Within r2SCAN+U, Ti$_{8}$LiO$_{16}$ (space group No. 1) is found to have a field gradient Vzz (Li) of 0.164 ×10²¹ V/m², a field gradient's asymmetry (Li) of 0.74, a quadrupole coupling size (Li) of 0.158 MHz and a highest NQR line (Li) of 0.086 MHz.

Within r2SCAN, CaCuPuSe3 (space group Cmcm) is found to have a field gradient Vzz (Ca) of -1.52 ×10²¹ V/m², a field gradient's asymmetry (Ca) of 0.46, a quadrupole coupling size (Ca) of 1.50 MHz, a highest NQR line (Ca) of 0.314 MHz, a field gradient Vzz (Cu) of 1.05 ×10²¹ V/m² and a field gradient's asymmetry (Cu) of 0.82.

Within r2SCAN+rVV10, Na$_{2}$RbSbBr$_{6}$ (space group No. 146) is found to have a field gradient Vzz (Rb) of 1.98 ×10²¹ V/m², a field gradient's asymmetry (Rb) of 0.00, a quadrupole coupling size (Rb) of 6.40 MHz, a highest NQR line (Rb) of 3.20 MHz, a field gradient Vzz (Sb) of -2.00 ×10²¹ V/m² and a field gradient's asymmetry (Sb) of 0.00.

Al$_{3}$InY$_{4}$ (space group No. 123) was studied in r2SCAN, where its field gradient Vzz (In) equals -1.08 ×10²¹ V/m², its field gradient's asymmetry (In) equals 0.00, its quadrupole coupling size (In) equals 20.1 MHz and its highest NQR line (In) equals 3.35 MHz.

Y6PN2S2 (space group C2/m) was studied in r2SCAN, where its field gradient Vzz (S) equals 2.12 ×10²¹ V/m², its field gradient's asymmetry (S) equals 0.32, its quadrupole coupling size (S) equals 3.56 MHz and its highest NQR line (S) equals 1.81 MHz.

MgBi$_{2}$Ba$_{3}$O$_{9}$ (space group No. 164) was studied in r2SCAN, where its field gradient Vzz (Bi) equals 9.26 ×10²¹ V/m², its field gradient's asymmetry (Bi) equals 0.00, its quadrupole coupling size (Bi) equals 94.5 MHz, its highest NQR line (Bi) equals 15.8 MHz, its field gradient Vzz (Mg) equals -0.06 ×10²¹ V/m² and its field gradient's asymmetry (Mg) equals 0.00.

Within r2SCAN, ZnAu$_{3}$Ca$_{2}$ (space group No. 8) is found to have a field gradient Vzz (Zn) of 4.48 ×10²¹ V/m², a field gradient's asymmetry (Zn) of 0.00, a quadrupole coupling size (Zn) of 13.2 MHz and a highest NQR line (Zn) of 3.97 MHz.

Within r2SCAN, RaGeTeO$_{6}$ (space group No. 188) is found to have a field gradient Vzz (Te) of 2.17 ×10²¹ V/m², a field gradient's asymmetry (Te) of 0.00, a field gradient Vzz (O) of 10.2 ×10²¹ V/m², a field gradient's asymmetry (O) of 0.78, a quadrupole coupling size (O) of 6.30 MHz and a highest NQR line (O) of 1.73 MHz.

PdFeSbO$_{6}$ (space group No. 163) was studied in r2SCAN+U, where its field gradient Vzz (O) equals -13.9 ×10²¹ V/m², its field gradient's asymmetry (O) equals 0.33, its quadrupole coupling size (O) equals 8.58 MHz and its highest NQR line (O) equals 2.52 MHz.

Ba8InSn2 (space group Immm) was studied in r2SCAN, where its field gradient Vzz (In) equals -7.54 ×10²¹ V/m², its field gradient's asymmetry (In) equals 0.71, its quadrupole coupling size (In) equals 141 MHz, its highest NQR line (In) equals 22.5 MHz, its field gradient Vzz (Sn) equals 7.95 ×10²¹ V/m² and its field gradient's asymmetry (Sn) equals 0.51.

Within r2SCAN, GaRh$_{2}$Y$_{2}$ (space group No. 71) is found to have a field gradient Vzz (Y) of -5.19 ×10²¹ V/m², a field gradient's asymmetry (Y) of 0.61, a field gradient Vzz (Rh) of -14.0 ×10²¹ V/m², a field gradient's asymmetry (Rh) of 0.87, a field gradient Vzz (Ga) of 11.0 ×10²¹ V/m² and a field gradient's asymmetry (Ga) of 0.61.

ScYLa$_{2}$O (space group No. 123) was studied in r2SCAN+rVV10, where its field gradient Vzz (La) equals -16.3 ×10²¹ V/m², its field gradient's asymmetry (La) equals 0.55, its quadrupole coupling size (La) equals 81.1 MHz, its highest NQR line (La) equals 16.8 MHz, its field gradient Vzz (Y) equals 3.19 ×10²¹ V/m² and its field gradient's asymmetry (Y) equals 0.00.

YRhAl (space group P-62m) was studied in r2SCAN, where its field gradient Vzz (Y) equals -3.60 ×10²¹ V/m², its field gradient's asymmetry (Y) equals 0.92, its field gradient Vzz (Al) equals 1.06 ×10²¹ V/m², its field gradient's asymmetry (Al) equals 0.11, its quadrupole coupling size (Al) equals 3.75 MHz and its highest NQR line (Al) equals 1.12 MHz.

Within r2SCAN+rVV10, CaSnSb2 (space group I4/mcm) is found to have a field gradient Vzz (Sb) of -33.0 ×10²¹ V/m², a field gradient's asymmetry (Sb) of 0.20, a quadrupole coupling size (Sb) of 434 MHz and a highest NQR line (Sb) of 129 MHz.

Nb6MnRu (space group I4/mmm) was studied in r2SCAN, where its field gradient Vzz (Mn) equals -3.35 ×10²¹ V/m², its field gradient's asymmetry (Mn) equals 0.00, its quadrupole coupling size (Mn) equals 26.7 MHz, its highest NQR line (Mn) equals 8.01 MHz, its field gradient Vzz (Ru) equals -6.77 ×10²¹ V/m² and its field gradient's asymmetry (Ru) equals 0.00.

PtNiY$_{2}$C (space group No. 123) was studied in r2SCAN, where its field gradient Vzz (Y) equals -14.2 ×10²¹ V/m², its field gradient's asymmetry (Y) equals 0.09, its field gradient Vzz (Ni) equals -5.86 ×10²¹ V/m², its field gradient's asymmetry (Ni) equals 0.00, its quadrupole coupling size (Ni) equals 23.0 MHz and its highest NQR line (Ni) equals 11.5 MHz.

C$_{15}$H$_{9}$BrN$_{2}$O (space group No. 2) was studied in r2SCAN+rVV10, where its field gradient Vzz (O) equals -17.4 ×10²¹ V/m², its field gradient's asymmetry (O) equals 0.19, its quadrupole coupling size (O) equals 10.8 MHz, its highest NQR line (O) equals 3.21 MHz, its field gradient Vzz (Br) equals 72.8 ×10²¹ V/m² and its field gradient's asymmetry (Br) equals 0.12.

C24H26Cl2CoN4O16 (space group P-1) was studied in r2SCAN+rVV10, where its field gradient Vzz (Co) equals -12.6 ×10²¹ V/m², its field gradient's asymmetry (Co) equals 0.20, its quadrupole coupling size (Co) equals 128 MHz, its highest NQR line (Co) equals 27.4 MHz, its field gradient Vzz (Cl) equals 1.03 ×10²¹ V/m² and its field gradient's asymmetry (Cl) equals 0.89.

Ga$_{4}$PdIr$_{2}$Sr (space group No. 166) was studied in r2SCAN, where its field gradient Vzz (Sr) equals -0.40 ×10²¹ V/m², its field gradient's asymmetry (Sr) equals 0.00, its quadrupole coupling size (Sr) equals 2.94 MHz, its highest NQR line (Sr) equals 0.491 MHz, its field gradient Vzz (Pd) equals 0.63 ×10²¹ V/m² and its field gradient's asymmetry (Pd) equals 0.00.

Within r2SCAN, Na2C2 (space group Immm) is found to have a field gradient Vzz (Na) of -0.35 ×10²¹ V/m², a field gradient's asymmetry (Na) of 0.34, a quadrupole coupling size (Na) of 0.883 MHz, a highest NQR line (Na) of 0.450 MHz, a field gradient Vzz (C) of -6.70 ×10²¹ V/m² and a field gradient's asymmetry (C) of 0.02.

CsPaWO6 (space group Imma) was studied in r2SCAN, where its field gradient Vzz (W) equals 10.8 ×10²¹ V/m² and its field gradient's asymmetry (W) equals 0.08.

Cd$_{2}$TlCs$_{2}$F$_{7}$ (space group No. 139) was studied in r2SCAN, where its field gradient Vzz (Cd) equals -2.41 ×10²¹ V/m² and its field gradient's asymmetry (Cd) equals 0.00.

Sc$_{2}$Mn$_{2}$O$_{7}$ (space group No. 227) was studied in r2SCAN+U, where its field gradient Vzz (Mn) equals 3.64 ×10²¹ V/m², its field gradient's asymmetry (Mn) equals 0.00, its quadrupole coupling size (Mn) equals 29.0 MHz, its highest NQR line (Mn) equals 8.71 MHz, its field gradient Vzz (Sc) equals -4.89 ×10²¹ V/m² and its field gradient's asymmetry (Sc) equals 0.00.

Al$_{2}$Mg$_{3}$N$_{4}$ (space group No. 15) was studied in r2SCAN, where its field gradient Vzz (Al) equals 1.41 ×10²¹ V/m², its field gradient's asymmetry (Al) equals 0.87, its quadrupole coupling size (Al) equals 4.99 MHz and its highest NQR line (Al) equals 1.35 MHz.

Within r2SCAN+rVV10, IBr (space group Cmcm) is found to have a field gradient Vzz (I) of 168 ×10²¹ V/m², a field gradient's asymmetry (I) of 0.09, a quadrupole coupling size (I) of 2793 MHz, a highest NQR line (I) of 837 MHz, a field gradient Vzz (Br) of -48.2 ×10²¹ V/m² and a field gradient's asymmetry (Br) of 0.50.

Within r2SCAN, OsBaRb$_{2}$O$_{6}$ (space group No. 148) is found to have a field gradient Vzz (Rb) of 0.116 ×10²¹ V/m², a field gradient's asymmetry (Rb) of 0.00, a quadrupole coupling size (Rb) of 0.373 MHz, a highest NQR line (Rb) of 0.186 MHz, a field gradient Vzz (Ba) of 0.41 ×10²¹ V/m² and a field gradient's asymmetry (Ba) of 0.00.

Within r2SCAN, Fe$_{3}$MnW$_{2}$ (space group No. 194) is found to have a field gradient Vzz (Fe) of 1.29 ×10²¹ V/m² and a field gradient's asymmetry (Fe) of 0.90.

Within r2SCAN, EuTeO$_{3}$Cl (space group No. 62) is found to have a field gradient Vzz (Te) of -45.5 ×10²¹ V/m², a field gradient's asymmetry (Te) of 0.25, a field gradient Vzz (Cl) of 4.04 ×10²¹ V/m², a field gradient's asymmetry (Cl) of 0.30, a quadrupole coupling size (Cl) of 7.98 MHz and a highest NQR line (Cl) of 4.05 MHz.

CoNiSb$_{2}$S$_{2}$ (space group No. 4) was studied in r2SCAN, where its field gradient Vzz (Ni) equals -1.33 ×10²¹ V/m², its field gradient's asymmetry (Ni) equals 0.32, its quadrupole coupling size (Ni) equals 5.22 MHz, its highest NQR line (Ni) equals 2.65 MHz, its field gradient Vzz (Co) equals -1.39 ×10²¹ V/m² and its field gradient's asymmetry (Co) equals 0.52.

Zn$_{2}$Au$_{4}$Mg$_{2}$Ba$_{3}$ (space group No. 164) was studied in r2SCAN, where its field gradient Vzz (Zn) equals 8.42 ×10²¹ V/m², its field gradient's asymmetry (Zn) equals 0.00, its quadrupole coupling size (Zn) equals 24.8 MHz and its highest NQR line (Zn) equals 7.45 MHz.

Within r2SCAN, Ru$_{2}$Sr$_{2}$O$_{7}$ (space group No. 227) is found to have a field gradient Vzz (Sr) of -20.7 ×10²¹ V/m², a field gradient's asymmetry (Sr) of 0.14, a quadrupole coupling size (Sr) of 153 MHz, a highest NQR line (Sr) of 25.4 MHz, a field gradient Vzz (Ru) of -0.83 ×10²¹ V/m² and a field gradient's asymmetry (Ru) of 0.70.

Within r2SCAN, Mg$_{2}$La$_{2}$Ca (space group No. 63) is found to have a field gradient Vzz (Ca) of 1.28 ×10²¹ V/m², a field gradient's asymmetry (Ca) of 0.70, a quadrupole coupling size (Ca) of 1.26 MHz and a highest NQR line (Ca) of 0.256 MHz.